We ran r2SCAN meta-GGA on LaAuZn₄Si₂ (#123) and found that its shear modulus is 44 GPa and its Young's modulus E is 114 GPa. When SrRu₂Si₂ (#139) is calculated with r2SCAN meta-GGA, the shear modulus is 67.6 GPa and the Young's modulus E is 158 GPa. We ran r2SCAN meta-GGA on scandium vanadate (#13) and found that its shear modulus is 43 GPa and its Young's modulus E is 119 GPa. When LiPbF₃ (#148) is calculated with r2SCAN+rVV10, the shear modulus is 12 GPa and the Young's modulus E is 31 GPa. When Mg₂Ag₅Ga₃ (#166) is calculated with DFT (PBE), the shear modulus is 18 GPa and the Young's modulus E is 48 GPa. We ran DFT (PBE) on VReB (Cmcm) and found that its shear modulus is 186 GPa and its Young's modulus E is 465 GPa. We ran DFT (PBE) on Tm₃Pd₄Ge₄ (#71) and found that its shear modulus is 57.8 GPa and its Young's modulus E is 149 GPa. We ran r2SCAN meta-GGA on Yb2PI (R-3m) and found that its shear modulus is 29.7 GPa and its Young's modulus E is 71 GPa. When Ni₅Al₃ (#65) is calculated with DFT (PBE), the shear modulus is 75 GPa and the Young's modulus E is 196 GPa. As measured, Ni5Al3 (Cmmm) has a Young's modulus of 196 GPa. We ran r2SCAN meta-GGA on NiTa₂N₂ (#139) and found that its shear modulus is 146 GPa and its Young's modulus E is 377 GPa. When Mo₄Ni₃Ga₂ (#139) is calculated with DFT (PBE), the shear modulus is 63 GPa and the Young's modulus E is 169 GPa. When Ba₄Mo₁₃O₁₄N₇ (#166) is calculated with r2SCAN meta-GGA, the shear modulus is 111 GPa and the Young's modulus E is 283 GPa. We ran r2SCAN meta-GGA on VMo2Si6 (Fmmm) (no spin) and found that its shear modulus is 168 GPa and its Young's modulus E is 397 GPa. When rock-salt ThC (Fm-3m) is calculated with r2SCAN meta-GGA, the shear modulus is 78.1 GPa and the Young's modulus E is 198 GPa. We ran DFT (PBE) on GdFeO3-type YTiO₃ and found that its shear modulus is 78 GPa and its Young's modulus E is 205 GPa. We ran DFT (PBE) on ScTiN2 (R-3m) and found that its shear modulus is 178.8 GPa and its Young's modulus E is 429 GPa. When ZrZn (Pm-3m) is calculated with r2SCAN meta-GGA, the shear modulus is 53 GPa and the Young's modulus E is 138 GPa. When antiperovskite Mg₃BiN is calculated with r2SCAN meta-GGA, the shear modulus is 62 GPa and the Young's modulus E is 148 GPa. We ran r2SCAN meta-GGA on CrAlSi (#153) and found that its shear modulus is 111 GPa and its Young's modulus E is 273 GPa. We ran r2SCAN meta-GGA on NaB₂F₇ (#15) and found that its shear modulus is 5.4 GPa and its Young's modulus E is 14 GPa. We ran r2SCAN meta-GGA on beta-TiFeH (#51) and found that its shear modulus is 88 GPa and its Young's modulus E is 217 GPa. We ran r2SCAN meta-GGA on CaIr (#221) and found that its shear modulus is 34 GPa and its Young's modulus E is 91 GPa. When ScCdIn₂ (#123) is calculated with r2SCAN meta-GGA, the shear modulus is 41 GPa and the Young's modulus E is 102 GPa. When MnRuAs (P-62m) is calculated with r2SCAN meta-GGA, the shear modulus is 74 GPa and the Young's modulus E is 195 GPa.